Relaxed structures from a DFT study of interstitial O near the interface of amorphous Al2O3 on amorphous In3GaZn2O8

They can include metastable forms and reference structures, such as a clean host or a free molecule. Learned potentials proposed many of the starting structures, and made any amorphous part.

A periodic cell (Al104Ga20In60O317Zn40, charge -2), relaxed in HSE06:
541
Lattice="11 11 0 -11 11 0 0 0 26.1985" pbc="T T T"
O -3.456 9.466 0.24
O 7.545 9.463 0.23
O 0.329 10.063 0.203
O 0.327 21.046 0.202
In -2.755 3.523 0.393
In -2.761 14.525 0.391
O -5.466 7.186 0.607
O 5.534 7.188 0.603
In 2.577 14.762 0.648
In 2.591 3.749 0.66
Zn -4.06 11.224 0.813
Zn 6.94 11.223 0.797
Zn -7.392 11.332 0.776
Zn 3.593 11.348 0.768
O -1.747 5.165 1.022
Ga -5.256 5.302 1.043
O -1.765 16.164 1.036
Ga -5.254 16.306 1.038
In 3.468 7.472 1.096
O 1.314 7.712 1.131
In -1.614 9.091 1.08
O -5.006 14.189 1.131
O 5.991 14.2 1.123
In 3.468 18.465 1.098
O 1.315 18.704 1.134
In -1.614 20.081 1.068
O 3.876 5.225 1.407
In 0.11 6.007 1.421
O 3.87 16.229 1.404
In 0.094 17.01 1.418
Zn 0.067 2.412 1.615
Zn 0.047 13.428 1.61
O -1.805 2.26 1.699
O -7.729 9.668 1.75
O 3.269 9.677 1.74
O -1.824 13.267 1.713
Zn 1.334 9.72 1.95
O -7.693 13.03 1.916
O 3.287 13.05 1.899
Zn -9.666 9.702 1.952
O 1.064 3.966 2.272
O 1.041 14.992 2.265
O -1.526 7.487 2.394
O -5.139 11.128 2.427
O 5.86 11.139 2.408
O -1.521 18.482 2.386
O -2.145 10.499 2.572
O 8.861 10.5 2.556
O -10.121 11.789 2.562
O 0.86 11.809 2.561
O -4.459 5.681 2.738
Zn -2.524 5.73 2.721
O -4.469 16.674 2.741
Zn -2.526 16.721 2.749
In -5.634 13.127 2.775
In 5.36 13.131 2.756
O 3.917 7.266 3.145
O -7.091 7.266 3.151
Zn 4.143 5.179 3.416
Zn 4.13 16.181 3.42
Zn -2.118 2.72 3.532
Ga -0.672 11.091 3.493
Ga 10.329 11.088 3.481
Ga -8.642 12.531 3.478
Ga 2.338 12.566 3.469
O 0.584 6.495 3.593
In -6.739 9.437 3.589
O 0.253 9.446 3.622
In 4.246 9.449 3.586
Zn -2.127 13.709 3.554
O 0.566 17.511 3.618
O 0.25 20.444 3.632
O 7.17 12.977 3.929
O -1.543 4.499 4.014
O -3.845 12.956 3.952
O -1.561 15.494 4.05
Ga -0.789 7.725 4.107
In 7.249 10.723 4.143
O 4.758 14.518 4.134
Ga -0.808 18.744 4.115
O -4.856 8.932 4.18
O 6.13 8.953 4.173
In -3.733 10.703 4.175
O -6.258 14.51 4.173
In 0.666 4.431 4.312
Zn 2.324 7.096 4.304
O -7.463 11.343 4.292
O 3.514 11.364 4.257
In 0.645 15.443 4.315
Zn 2.312 18.105 4.305
O -0.953 1.48 4.59
In -4.558 6.91 4.587
In 6.437 6.924 4.572
O -0.989 12.463 4.609
O 2.683 5.261 4.824
O 2.672 16.27 4.824
O 1.782 2.573 4.883
O 1.762 13.595 4.883
O -2.449 7.141 4.986
O -2.477 18.202 4.961
O -8.068 8.703 5.236
O 2.936 8.706 5.216
Zn 1.177 9.492 5.389
Zn 1.172 20.491 5.4
O -2.176 10.168 5.614
O 8.788 10.201 5.59
In -4.685 13.899 5.62
In 6.292 13.906 5.599
O -4.145 5.018 5.67
O -4.128 16.015 5.658
O -0.15 8.088 5.868
O 6.312 11.548 5.947
O -0.189 19.135 5.896
In -2.031 4.984 6.048
O -4.639 11.482 6.008
Zn 4.287 11.566 6.02
Zn -6.652 11.496 6.054
In -2.029 15.921 6.114
In 3.123 3.884 6.226
O -5.854 6.947 6.247
O 0.13 4.873 6.276
O 5.192 6.995 6.267
In 3.056 14.955 6.288
O 0.13 15.891 6.289
Zn 1.184 1.584 6.532
In -1.834 12.034 6.518
In 9.162 12.079 6.464
Zn 1.186 12.602 6.543
O -6.472 13.384 6.603
O 4.473 13.453 6.576
O -2.884 2.975 6.713
O -2.898 13.931 6.736
In -2.176 19.432 6.828
In -2.094 8.407 6.854
O -9.83 10.659 6.888
O 1.148 10.666 6.867
Zn 0.391 6.587 7.074
In -7.115 8.257 7.133
In 3.893 8.302 7.125
Zn 0.328 17.615 7.075
Zn -5.145 5.495 7.308
Zn -5.129 16.509 7.29
O -0.398 13.096 7.421
O -0.393 2.087 7.451
O 4.291 10.347 7.549
O -1.646 6.404 7.621
O -6.665 10.279 7.608
O -1.696 17.465 7.59
O 2.148 2.804 7.756
O 2.106 13.856 7.788
O 1.789 7.777 7.855
O -3.829 8.731 7.949
O 1.772 18.764 7.88
O 4.152 4.723 8.015
In -4.529 10.765 8.026
In 6.417 10.824 7.95
O 7.192 8.834 8.055
O 4.151 15.759 8.077
Ga 0.923 9.476 8.226
Ga 0.944 20.475 8.249
O 8.366 11.599 8.362
O -2.616 11.57 8.461
O -0.818 9.071 8.724
In -6.964 13.52 8.694
In 4.004 13.553 8.691
O 5.972 12.819 8.84
In 7.801 13.809 8.826
O -0.802 20.186 8.835
O -4.176 4.862 8.903
In -3.192 13.824 8.884
O -4.196 15.797 8.853
O -5.011 12.723 8.956
In 0.38 3.021 9.089
In 0.295 14.024 9.119
Zn -2.359 5.611 9.243
O -6.624 8.004 9.219
O 4.318 8.126 9.206
Zn -2.433 16.67 9.232
O -1.547 14.958 9.477
O -1.554 3.856 9.694
Zn 2.299 7.566 9.839
In -4.439 8.125 9.846
O 1.792 9.654 9.846
Zn 2.25 18.483 9.842
O -9.145 9.633 9.851
In -7.013 10.073 9.868
In 3.918 10.121 9.859
In 4.759 5.25 9.967
In 6.576 8.36 10.03
O -7.675 12.034 9.963
O 3.272 12.081 9.961
O 6.003 10.422 10.079
In 9.316 11.087 10.127
In 4.787 16.225 10.052
O -4.903 10.147 10.172
O -0.079 12.245 10.211
O -0.071 1.302 10.278
Ga -0.864 8.09 10.325
In -1.776 11.194 10.318
O 1.793 3.813 10.365
O -2.503 7.206 10.4
O 1.707 14.768 10.449
O -2.49 18.252 10.399
Ga -0.848 19.081 10.389
O 0.517 6.958 10.631
Zn -9.425 11.447 10.653
Zn 1.537 11.45 10.68
O -6.42 14.299 10.691
O 4.57 14.276 10.689
O 0.508 17.916 10.674
Zn 5.982 12.503 10.833
O 8.005 12.671 10.844
O 5.989 6.554 10.886
Zn -5.06 12.691 10.952
O -3.025 12.793 10.969
O 3.206 6.345 11.062
O -5.008 6.518 11.13
O 3.174 17.297 11.075
O -1.197 9.534 11.521
O -1.129 20.562 11.54
Ga 2.956 13.831 11.555
Ga -8.049 13.872 11.555
In 1.395 5.386 11.828
In -1.796 2.983 11.86
In 1.283 16.28 11.885
O -7.289 9.524 12.028
O 3.737 9.518 12.024
Zn -3.157 6.429 12.146
Zn -3.262 17.485 12.094
In 4.598 7.391 12.345
In -6.541 7.469 12.293
O 6.359 8.74 12.267
O 2.126 12.348 12.309
O -8.896 12.391 12.281
O -0.171 4.028 12.4
In -2.089 13.845 12.503
O -3.057 4.559 12.598
O -0.346 14.922 12.599
O -5.639 12.21 12.708
O 5.38 12.256 12.655
O -3.197 15.613 12.69
O 2.852 4.175 12.835
O -4.802 8.533 12.751
Zn -5.502 10.323 12.831
Zn 5.496 10.364 12.754
O 2.842 15.127 12.864
O -0.96 1.459 13.295
Ga -1.087 8.98 13.31
Ga -1.121 20.004 13.326
O -0.886 12.217 13.37
O -2.315 7.591 13.502
O -2.317 18.618 13.494
Ga 0.858 1.466 13.588
O 6.031 6.444 13.587
Ga 0.911 12.434 13.64
In -8.562 9.41 13.667
In 2.496 9.419 13.666
O 0.61 8.403 13.754
O 0.588 19.391 13.789
O 0.864 5.691 13.996
O 3.39 7.546 14.026
Al -4.248 15.916 14.029
O 0.844 16.682 13.999
O 3.407 18.513 14.022
Al -0.053 4.232 14.125
Ga -5.004 12.984 14.242
Ga 5.894 13.093 14.162
O 5.679 14.923 14.243
Al -3.464 4.229 14.279
O -3.194 13.181 14.262
O -5.511 14.758 14.335
Al -0.012 15.202 14.29
Zn 3.685 4.447 14.445
In 6.917 8.249 14.428
O 7.706 13.425 14.437
Zn 3.826 15.473 14.377
O -9.617 10.983 14.546
In -3.879 8.497 14.614
O 6.229 10.217 14.645
O 1.424 10.939 14.585
O 0.942 2.911 14.733
O -4.68 10.423 14.727
O 9.475 10.003 14.837
O 0.995 13.854 14.796
O -1.599 9.883 14.865
O -1.564 4.499 15.011
Al 0.743 7.098 14.95
Al 0.708 18.077 14.983
In 9.149 12.097 15.191
In -1.8 12.012 15.286
O -3.717 5.703 15.361
O -1.292 15.416 15.482
O -3.707 16.561 15.625
O -7.972 9.36 15.741
O 3.078 9.35 15.789
O -0.797 7.235 15.875
Al -7.38 7.614 15.866
Al 3.622 7.605 15.872
O 5.27 12.521 15.861
O 4.055 16.758 15.921
O -0.826 18.24 15.898
O 4.012 5.742 15.971
Al -2.029 5.955 15.956
O -5.387 7.664 15.966
O -5.687 12.571 15.982
O 5.575 7.653 16.062
Al -2.019 16.917 16.116
O 1.892 6.86 16.235
Al 6.129 10.97 16.209
O 1.913 17.835 16.221
O 2.985 3.511 16.318
Al -1.24 8.926 16.338
Al -9.206 10.524 16.258
Al 1.844 10.498 16.282
Al -4.835 11.045 16.34
O 3.074 14.501 16.288
Al -1.279 19.964 16.276
Al -5.229 5.836 16.394
Al 1.207 2.645 16.493
Al 5.704 5.867 16.561
O 8.056 8.475 16.599
Al 1.285 13.608 16.561
O -0.627 2.075 16.671
O -2.929 8.433 16.651
O 7.783 11.408 16.732
Al 2.428 16.164 16.733
Al 2.352 5.19 16.751
O -3.151 11.37 16.832
O -0.545 13.006 16.755
O 0.29 9.706 16.946
O -8.993 12.138 16.896
O 2.133 12.109 16.889
Al 4.592 13.816 16.925
O 0.267 20.715 16.933
Al -6.459 13.859 16.977
O 0.632 4.304 17.073
O 0.769 15.29 17.102
O 5.762 15.151 17.199
Al -1.189 14.619 17.266
Al -1.227 3.571 17.418
O -5.509 9.833 17.426
O 5.495 9.857 17.427
O -5.333 15.189 17.366
O -2.116 5.148 17.533
Al -4.483 8.254 17.502
Al 6.563 8.297 17.503
O -2.947 13.908 17.763
O 8.043 13.874 17.843
O -2.07 16.208 17.756
O 3.815 7.73 17.916
O -7.167 7.75 17.872
O -4.396 6.384 17.979
O -4.387 17.422 18.05
Al -3.736 4.448 18.116
Al -3.733 15.456 18.141
O -8.425 10.269 18.227
Al -6.939 9.403 18.344
Al 4.076 9.386 18.344
O 2.579 10.246 18.273
Al 7.902 12.204 18.306
Al -3.085 12.271 18.344
O 4.261 13.006 18.438
O 2.513 5.304 18.499
O -6.83 13.007 18.459
O 2.596 16.299 18.485
Al 0.819 9.615 18.685
Al -8.484 12.133 18.721
Al 2.598 12.125 18.705
Al 0.814 20.626 18.664
O 1.411 2.577 18.848
O 1.476 13.541 18.808
Al 2.675 6.964 18.996
Al 2.688 17.965 18.96
Al 1.073 4.37 19.11
O -0.752 14.5 19.126
Al 1.11 15.362 19.055
O -0.819 3.494 19.21
O 1.292 7.999 19.198
O -4.541 11.649 19.16
O 6.491 11.611 19.193
O 1.321 19.021 19.17
O -4.212 8.536 19.256
O 6.832 8.574 19.269
O -0.881 9.094 19.271
O 9.321 11.875 19.334
O -0.856 20.102 19.286
O -1.693 11.922 19.375
O 0.006 5.759 19.468
Al -0.11 12.859 19.488
O 0.076 16.776 19.457
Al -0.131 1.852 19.553
O -10.229 11.211 19.57
O 0.726 11.186 19.574
Al -3.815 6.811 19.699
Al -3.791 17.841 19.729
Al -1.563 16.052 19.846
O -3.52 4.752 19.876
Al -0.372 7.448 19.924
O -3.534 15.732 19.906
Al -0.345 18.45 19.911
Al -1.594 5.048 19.972
Al -5.951 12.566 19.971
Al 5.095 12.555 19.969
O -2.078 17.822 20.046
O -2.107 6.815 20.052
O -6.494 9.386 20.138
O 4.521 9.378 20.151
Al -1.527 10.387 20.247
Al -4.644 10.019 20.268
Al 6.37 10.021 20.294
Al 9.465 10.364 20.262
O -7.682 11.906 20.423
O 3.364 11.902 20.394
O 3.408 6.796 20.586
O 3.411 17.809 20.561
O 1.802 4.337 20.936
O -5.093 6.408 20.884
O 5.919 6.426 20.903
O 1.834 15.315 20.898
O -3.048 10.227 21.04
O -5.132 13.854 20.983
O 5.899 13.86 20.976
O 7.961 10.241 21.083
O 0.416 1.907 21.294
Al -6.196 7.794 21.295
Al 4.809 7.798 21.308
O 0.43 12.912 21.252
Al -4.865 15.658 21.31
Al 6.113 15.658 21.33
O -5.453 11.386 21.375
O 5.561 11.394 21.399
Al -7.225 10.505 21.479
Al 3.775 10.504 21.476
Al -10.059 11.195 21.459
Al 0.913 11.202 21.453
O -1.187 4.644 21.648
O 0.123 7.441 21.636
O -8.937 9.836 21.561
O 2.054 9.853 21.557
O -1.183 15.654 21.574
Al 2.921 16.508 21.636
O 0.129 18.457 21.625
Al 2.918 5.514 21.677
O -0.626 10.418 21.744
O 10.395 10.422 21.74
O -4.86 8.816 21.962
O 6.146 8.823 21.983
Al 1.342 3.106 22.104
Al 1.343 14.108 22.073
O 4.331 4.589 22.235
O 4.339 15.591 22.217
Al -4.513 12.698 22.298
Al 6.491 12.708 22.304
Al 1.671 8.174 22.395
Al 1.678 19.159 22.388
Al 0.085 5.768 22.532
Al 0.073 16.764 22.472
O -7.402 8.277 22.589
O 3.593 8.298 22.589
Al -3.47 9.602 22.631
Al 7.535 9.601 22.66
O -2.855 13.311 22.68
O 8.147 13.31 22.704
O -3.844 4.866 22.839
O 1.854 6.326 22.827
O -3.843 15.862 22.834
O 1.851 17.304 22.789
Al -2.187 15.132 22.943
Al -2.202 4.114 22.997
O -8.273 13.417 23.026
O 2.728 13.427 23.011
O 0.61 4.058 23.348
O -7.041 10.927 23.289
O 3.953 10.935 23.286
O 0.592 15.049 23.314
Al -0.589 10.012 23.435
O -10.011 11.412 23.445
O 0.977 11.431 23.434
Al -0.57 21.004 23.429
O -2.061 8.917 23.463
O -3.999 11.098 23.544
Al -6.88 14.393 23.517
Al 4.114 14.405 23.512
O -2.047 19.913 23.467
O 7.014 11.102 23.576
O -5.441 13.378 23.691
O 5.559 13.392 23.688
O -1.231 16.892 23.719
O -1.223 5.902 23.763
O 0.708 8.822 23.861
Al -8.377 11.853 23.883
Al 2.613 11.865 23.869
O 0.716 19.805 23.86
O -6.03 6.446 24.093
O 4.975 6.463 24.088
Al -4.484 5.776 24.237
Al -6.893 7.913 24.215
Al 4.104 7.924 24.214
Al -4.485 16.771 24.227
Al -5.607 10.812 24.332
Al 5.383 10.819 24.333
Al -2.468 12.541 24.25
Al 8.512 12.497 24.26
Al -1.794 7.398 24.406
Al -1.787 18.382 24.392
O -1.677 3.366 24.613
O -1.202 11.333 24.565
O 9.805 11.32 24.566
O -1.684 14.372 24.587
O -3.487 7.133 24.831
O -5.654 9.11 24.808
O 5.346 9.118 24.809
O -3.482 18.127 24.823
Al 0.059 3.822 24.979
Al 0.052 14.829 24.951
O 2.781 8.06 25.348
O -7.007 14.378 25.302
O 3.989 14.393 25.295
O 2.783 19.044 25.349
Al 0.51 0.583 25.358
Al 0.503 11.598 25.352
O 2.321 11.611 25.545
O -4.413 4.642 25.588
Al 0.978 8.413 25.621
O -8.671 11.593 25.558
O -3.557 12.794 25.64
O 7.438 12.79 25.65
Al -5.334 13.566 25.591
Al 5.661 13.578 25.588
O -4.425 15.643 25.588
Al 0.981 19.395 25.617
O -0.782 7.787 25.785
Al -4.494 8.223 25.812
Al 6.508 8.218 25.802
O -5.826 11.752 25.826
O 5.162 11.765 25.82
O 0.418 13.314 25.848
O -0.775 18.759 25.778
O 0.435 2.3 25.853
O 1.012 4.914 25.983
O 0.997 15.922 25.965
